Computed values

KSbSe2 (P-1) by PBEsol => heat of formation -0.7 eV per atom
Sc5Pb3 (P63/mcm) by r2SCAN => energy of cohesion 4.16 eV per atom